First-principles data

| formula | system | theory | bond length from Ru to oxo [Å] | shortest bond length from Ru to water [Å] | longest bond length from Ru to water [Å] |
|---|---|---|---|---|---|
| dication [RuO2(H2O)4]²⁺ in water | octahedral triplet, two unpaired electrons | B3LYP-D4/C-PCM with no outer waters | 1.698 | 2.064 | 2.198 |